At the r²SCAN level, alpha-Sn (space group Fd-3m, cubic) (remark: the same as without the splitting, since it has no polar mode) shows a top Γ-point phonon frequency ν_max with the long-range dipole-dipole (LO-TO) correction of 188 cm^-1. In the lab, it shows a zone-centre LO phonon of 200 cm⁻¹ (298 K, semiconducting form).